Compound	Symmetry	System	Functional	Remark	Result
Sr5Cu3	Fmmm, #69	Pd_Cu (8-fold site), on 1 of 12 sublattice sites	WC	doubtful: it includes the strain energy of another functional's geometry	substitution energy -1.53 eV
Zr3Ti3NbN7	Cm, #8	H_N (site 1 of 7), on 1 of 21 sublattice sites	DFT-PBEsol	-	substitution energy 2.38 eV
MgCe2Ni2	P4/mbm	(100) surface, 11.2 Å film	DFT-r2SCAN	doubtful: the cell isn't fully relaxed	net magnetic moment 0.26 μB per atom
Sr3Mg4Au4	Immm, #71	-	BEEF-vdW	-	density of states within about 0.4 eV of the Fermi level 0.491 states/eV per atom
ZrRhGa	P-62m, #189	-	r2SCAN+SOC	-	density of states within about 0.2 eV of the Fermi level 0.566 states/eV per atom
CaMgCu4Si2Se6Te2	Cm, #8	-	DFT-PBEsol	-	formation energy -0.51 eV per atom
Mg3IrCu(010) slab	Cmcm, #63	16.4-Å-thick slab	DFT-r2SCAN	-	work function 2.98 eV
MoCr(110) slab	Pm-3m, #221	12.7-Å-thick slab	DFT-r2SCAN	-	mean distance to the nearest neighbour 2.545 Å; distance between the film's outermost nuclei 10.57 Å; shortest distance between two atoms 2.470 Å